Simulation summary

A Si atom (bonded to 1 H at 1.68 Å and 4 Si at 2.35 to 2.51 Å; bonded to the added H; 7.8 Å into the Si from the interface) at interstitial H (charge -1; 8.8 Å into the Si from the interface) in a stack of SiO2 on Si(001) under 1.5% biaxial tension was studied in HSE06 ΔSCF (remark: atoms' shifts narrowly missed their lab check; one small model of the interface; the frozen core made Si's shifts 12% too large in test molecules), where its ΔEB(Si 2p) relative to the same atom in the defect-free system equals -0.46 eV.